Computed values

According to r2SCAN with HSE06 band edges, the diamond(110)/Ni5Ga3 interface (remark: this method failed its lab check) has an electron injection barrier of 4.17 eV and a hole injection barrier of 1.12 eV.
According to r2SCAN with HSE06 band edges, Ru2Si on Si(111), with segregated Ga (remark: this method failed its lab check) has an electron injection barrier of 0.71 eV and a hole injection barrier of 0.40 eV.
According to r2SCAN+rVV10, Pca2_1 PtGeSe(010) on P-4m2 InGaAs2(001) [zincblende (100)] has a work of separation per unit area of 0.76 J/m², a minimum distance across the interface d_min of 2.54 angstrom and a dipole-induced potential shift at the interface of 0.55 eV.
At the r2SCAN+rVV10 level, P-3m1 NiTe2(0001) on Fm-3m Li2Te(111) shows a minimum distance across the interface d_min of 2.95 angstrom and a dipole-induced potential shift at the interface of 0.72 eV.
According to r2SCAN+rVV10, Cd(0001) in contact with ZrC(110) (rock salt structure) has an interfacial separation of 2.30 angstrom.
According to r2SCAN+rVV10 with HSE06 band edges, a film of P4_2/nmc Nb4O5(101) on P-6m2 InSe(0001) (remark: this method failed a lab check: a barrier's change between two metals on one substrate) has an electron injection barrier of 0.32 eV and a hole injection barrier of 0.78 eV.
According to r2SCAN, the AlN(0001)/ZrB2 interface has an interface energy of 2.33 J/m².
At the r2SCAN+rVV10 level, R3c BiFeO3(11-20) on F-43m ZnS(110) shows a work of separation per unit area of 1.04 J/m², a minimum distance across the interface d_min of 1.98 angstrom and a dipole-induced potential shift at the interface of -0.49 eV.